At the HSE06 level, substitutional Se in black elemental phosphorus shows a ZPL (e⁻ capture at q = +1) of 0.38 eV. At the r²SCAN with HSE06 band edges level, a Ba interstitial in barium zinc diphosphate [P-1] (remark: further charges may be stable) shows an E_ZPL (hole capture, initial charge +1) of 3.37 eV, a dFC (hole capture, initial charge state +1) of 0.71 eV, an emission peak energy for radiative hole capture in charge state +1 of 2.66 eV and a full width at half maximum of the emission band at 300 K for hole capture at charge +1 of 0.69 eV. At the HSE06 level, a Ni-for-In substitution in InAl₃P₄ [P-43m] (remark: further charges may be stable) shows a ZPL (e⁻ capture at q = 0) of 1.68 eV, a relaxation energy for electron capture in charge state 0 of 0.23 eV, an average phonon energy for electron capture in charge state 0 of 40 meV, a peak emission energy Eem for electron capture at charge 0 (if radiative) of 1.45 eV and a luminescence band width at 300 K for capture of an electron by the defect with charge 0 of 0.28 eV. At the HSE06 level, antisite Cu on the Sn sublattice in stannite CCdTS (remark: further charges may be stable) shows an E_ZPL (hole capture, initial charge -2) of 0.71 eV, a dFC (hole capture, initial charge state -2) of 0.09 eV, an emission peak energy for radiative hole capture in charge state -2 of 0.63 eV and a full width at half maximum of the emission band at 300 K for hole capture at charge -2 of 0.16 eV.